First-principles data

DFT-r2SCAN gives a neutral vacancy on the molybdenum sublattice in V$_5$Mo (No. 164) (36-atom cell) a density of states within about 0.4 eV of the Fermi level of 1.385 states/eV per atom.
DFT-PBEsol predicts that a neutral Na vacancy in NaTi2O4 (Fd-3m) (28-atom cell) has a density of states within about 0.4 eV of the Fermi level of 0.314 states/eV per atom.
DFT-r2SCAN predicts that WSn3S4Se4 (Cm) has a density of states within about 0.4 eV of the Fermi level of 0.362 states/eV per atom.
DFT-HSE06 gives iron-site copper (site 1 of 3) in FeGa (No. 166) (1 in 13) a density of states within about 0.4 eV of the Fermi level of 0.277 states/eV per atom, a spin polarisation near the Fermi level of -17.68 %, a net spin moment of the cell of 29.99 μB and a largest spin moment on one atom of 2.904 μB.
DFT-HSE06 predicts that a neutral palladium-on-gallium antisite defect (site 3 of 3) in Ca$_2$Pd$_3$AuGa$_4$ (No. 115) (30-atom cell) has a density of states within about 0.4 eV of the Fermi level of 0.381 states/eV per atom.
DFT-HSE06 gives a neutral vacancy on the molybdenum sublattice in Mo$_2$Ru$_3$Si$_3$Ge$_2$ (No. 10) (30-atom cell) a density of states within about 0.4 eV of the Fermi level of 0.330 states/eV per atom.
DFT-PBEsol predicts that As substituting for O in VOF2 (P21/c) (1 in 8) has a density of states within about 0.4 eV of the Fermi level of 0.373 states/eV per atom, a spin polarisation near the Fermi level of 86.64 %, a net spin moment of the cell of 11 μB and a largest spin moment on one atom of 1.359 μB.
WC predicts that Fe$_3$Co$_5$ (No. 139) has a density of states within about 0.4 eV of the Fermi level of 1.383 states/eV per atom, a spin polarisation near the Fermi level of -17.03 % and a largest spin moment on one atom of 2.423 μB.
DFT-r2SCAN predicts that a neutral vacancy on the gold sublattice (12-fold site) in SrAu$_3$Sn$_2$ (No. 2) (24-atom cell) has a density of states within about 0.4 eV of the Fermi level of 0.331 states/eV per atom.
DFT-HSE06 gives carbon-site oxygen in Nb$_8$CN$_4$ (No. 123) (1 in 4) a density of states within about 0.4 eV of the Fermi level of 0.473 states/eV per atom.
optPBE-vdW gives a neutral Al-on-Cu antisite (next to 5 Al and 3 Ni) in Pt2NiCu2Al7 (Cm) (36-atom cell) (remark: doubtful) a density of states within about 0.4 eV of the Fermi level of 0.430 states/eV per atom.
r²SCAN+SOC gives a neutral sulfur-on-palladium antisite defect in Pd$_3$Bi$_2$S$_2$ (No. 199) (28-atom cell) a density of states within about 0.4 eV of the Fermi level of 0.333 states/eV per atom.
r²SCAN+rVV10 gives copper-site palladium (site 2 of 4) in SrCa$_3$Cu$_4$ (No. 156) (1 in 16) a density of states within about 0.4 eV of the Fermi level of 0.576 states/eV per atom.
HISS gives platinum-site nickel (8-fold site) in Y$_2$HfPt$_3$Si$_4$ (No. 115) (1 in 9) a density of states within about 0.4 eV of the Fermi level of 0.249 states/eV per atom.
r²SCAN+SOC predicts that a neutral tellurium-on-scandium antisite defect (next to 1 Se, 2 Si and 3 Te) in Sc$_6$Si$_2$Te$_3$Se (No. 2) (36-atom cell) has a density of states within about 0.4 eV of the Fermi level of 0.352 states/eV per atom.
DFT-HSE06 predicts that cobalt-site beryllium in Co$_2$B (No. 140) (1 in 16) (remark: doubtful: the cell isn't fully relaxed) has a density of states within about 0.4 eV of the Fermi level of 0.199 states/eV per atom, a spin polarisation near the Fermi level of 20.60 %, a net spin moment of the cell of 22.91 μB and a largest spin moment on one atom of 2.009 μB.
BEEF-vdW predicts that VMnRuZn (No. 216) (remark: doubtful) has a density of states within about 0.4 eV of the Fermi level of 0.727 states/eV per atom, a spin polarisation near the Fermi level of -61.47 % and a largest spin moment on one atom of 2.614 μB.
DFT-r2SCAN gives cobalt-site manganese (site 3 of 3) in Co$_3$NiCu$_3$ (No. 160) (16.7% Mn) a density of states within about 0.4 eV of the Fermi level of 0.738 states/eV per atom, a spin polarisation near the Fermi level of -59.06 %, a net spin moment of the cell of 13.25 μB and a largest spin moment on one atom of 2.997 μB.
DFT-r2SCAN predicts that a neutral vacancy on the niobium sublattice in NbZn$_2$Ga (No. 123) (32-atom cell) has a density of states within about 0.4 eV of the Fermi level of 0.211 states/eV per atom.
DFT-r2SCAN predicts that W substituting for Ti in HfTiTaPd (P4mm) (1 in 8) has a density of states within about 0.4 eV of the Fermi level of 0.859 states/eV per atom.
DFT-r2SCAN predicts that a neutral aluminum-on-copper antisite defect in Cu$_2$Al$_5$ (No. 166) (49-atom cell) has a density of states within about 0.4 eV of the Fermi level of 0.331 states/eV per atom.
DFT-HSE06 predicts that HfPtGe (No. 157) (remark: doubtful: the cell's symmetry or starting geometry may have kept it from a lower structure) has a density of states within about 0.4 eV of the Fermi level of 0.278 states/eV per atom.
DFT-HSE06 predicts that Sr$_2$CaZn$_9$ (No. 12) has a density of states within about 0.4 eV of the Fermi level of 0.394 states/eV per atom.
TM predicts that Rh$_2$PtAl$_4$ (No. 12) has a density of states within about 0.4 eV of the Fermi level of 0.293 states/eV per atom.
DFT-PBEsol predicts that Y2Au3AgGa4 (P-4m2) has a density of states within about 0.4 eV of the Fermi level of 0.476 states/eV per atom.
r²SCAN+D3(BJ)-ATM predicts that Ca4AlSn3 (C2/c) has a density of states within about 0.4 eV of the Fermi level of 0.237 states/eV per atom.
rMS-RPBEl predicts that Ta$_3$S$_2$ (No. 139) (remark: doubtful) has a density of states within about 0.4 eV of the Fermi level of 0.535 states/eV per atom.
DFT-PBEsol gives HfTiSn (No. 194) a density of states within about 0.4 eV of the Fermi level of 0.856 states/eV per atom and an energy of mixing from Ti2Sn and Hf2Sn in the P63/mmc structure of 87.63 meV/atom.
DFT-PBEsol gives a neutral niobium-on-molybdenum antisite defect in Ti$_4$NbMo$_3$C$_4$ (No. 160) (24-atom cell) a density of states within about 0.4 eV of the Fermi level of 0.787 states/eV per atom.
DFT-r2SCAN gives N substituting for Se in Zr3Zn4Se (I4/mcm) (1 in 4) a density of states within about 0.4 eV of the Fermi level of 0.454 states/eV per atom.
HSE12 predicts that titanium-site molybdenum in Ti$_2$GaC MAX phase (1 in 16) has a density of states within about 0.4 eV of the Fermi level of 0.230 states/eV per atom.
optB88-vdW predicts that SiSn (P1) has a density of states within about 0.4 eV of the Fermi level of 0.086 states/eV per atom.